First-principles data

r2SCAN gives an O atom (bonded to 1 In, 2 Ga and 1 Zn; 3.18 Å from the defect) at interstitial H (charge -1; as a hydroxyl; nearest metals Ga at 2.4 Å, Zn at 2.8 Å, In at 2.9 Å, Ga at 3.0 Å and Ga at 3.2 Å) in underdense amorphous InGaZnO₄ of density 5.24 g/cm³ (remark: such values missed their lab check; a learned potential made the glass; it may ionize in a larger cell; metals trap two of the electrons, and in HSE06 such forms are almost never as stable as charge +1; includes a lasting rearrangement of the glass) a NQCC C_Q for ¹⁷O of -1.73 MHz and an asymmetry parameter of the nuclear quadrupole interaction of 0.32.